{"formula": "Cd2La", "sg": "P6/mmm", "case": "(10-11) slab", "xc": "r2SCAN", "work function [eV]": 3.37}